DFT results

At the PET-MAD-S 1.6 (machine-learned potential) level, Al₂SeS₂ (Cc) shows a S-wave velocity of the polycrystalline material of 2.860 km/s and a Debye temperature (elastic) of 331.2 K.
At the DFT (r2SCAN) level, Ca₄Po₃Te (Pm-3m) shows a S-wave velocity of the polycrystalline material of 2.076 km/s and a Debye temperature (elastic) of 210.5 K.
At the hybrid DFT (HSE06) level, intermetallic RhAgAuZn₃ (I4/mmm) shows a S-wave velocity of the polycrystalline material of 2.036 km/s and a Debye temperature (elastic) of 275.1 K.
According to DFT (r2SCAN), LiCdInTeSe₂ (P1) has a S-wave velocity of the polycrystalline material of 1.693 km/s and a Debye temperature (elastic) of 183.3 K.